Computed values

GaAs (space group F-43m), perfect screw dislocation, Burgers vector 1/2⟨110⟩, line along ⟨110⟩, core structure: shuffle set, in the middle of a six-membered ring, dipole array with cores 20 Å apart by HSE06 on r2SCAN geometries (remark: the same calculation in r2SCAN missed its lab check; the lowest core is split in two, so its energy depends on the cell) => E<sub>core</sub> − E<sub>core</sub>(lowest structure in r2SCAN) 0.083 eV/Å